Computed values

HSEsol predicts that tetragonal Mg2TaCu3As4 (P-42m, No. 111) (remark: without LO-TO splitting) has a highest-frequency Γ mode without LO–TO splitting of 288 cm⁻¹.
r²SCAN gives tetragonal Cu5NiGa2S8 (P-42m, No. 111) a crystal density of 4.49 g/cc, a decomposition energy ΔEd (compound minus competing phases) of 26 meV/atom, an E_coh of 3.85 eV per atom and an electronic DOS g(EF) of 0.30 per eV per atom.